First-principles data

When a neutral silver-site vacancy in tetragonal AISe (32-atom cell, from the pure elements) is calculated with PBE+D3(BJ) (remark: doubtful: it includes the strain energy of another functional's geometry), the formation energy E_f is 0.73 eV.

When neutral boron at an interstitial site in Ta2Se in P4/nmm (24-atom cell, Ta-rich) is calculated with PBE+D3(BJ), the formation energy E_f is 1.02 eV.

We ran r2SCAN+D3(BJ) on a two-dimensional structure of InGaS2 in R3m (3 layers) (remark: doubtful) and found that its ionization potential (IP) is 5.48 eV.

When the SnSiO4 (100) surface in P21 (13.9 Å film) is calculated with DFT-PBE, the mean nearest-neighbour distance is 1.694 Å, the film thickness (nucleus to nucleus) is 11.70 Å and the shortest interatomic distance is 1.608 Å.

As measured, ZnTe (F-43m) has a formation enthalpy of -120.5 kJ/mol (zincblende, 298 K). When ZnTe (zinc telluride) in F-43m is calculated with rev-vdW-DF2, the formation energy per atom is -0.42 eV atom⁻¹.

We ran PET-OMat-S (machine-learned potential) on the BeZnSTe (010) surface in Cm (9.7 Å film) and found that its surface formation energy is 0.21 J m⁻².

We ran PET-OMat-S+D3(BJ) (machine-learned potential) on the GaAl2As3 (010) surface in Imm2 (12.1 Å film) and found that its surface formation energy is 0.98 J m⁻².

We ran DFT-PBEsol on BaSrBiSb5 in P4/mmm (remark: doubtful) and found that its DOS within ~0.4 eV of E_F is 0.591 states/eV per atom.